Calculated properties

crystal & case & functional & normal stress at 0% strain [GPa] & normal stress at 3% strain [GPa] & normal stress at 6% strain [GPa] & normal stress at 9% strain [GPa] & normal stress at 12% strain [GPa] & normal stress at 15% strain [GPa] \\
\hline
defect-free single crystal of face-centered cubic Cu & uniaxial extension normal to (320), 0 K, transverse dimensions held constant, no shearing, minimal periodic cell forbids slip, + = tension & RPBE & 0.0 & 4.7 & 8.3 & 11.1 & 12.9 & 14.1 \\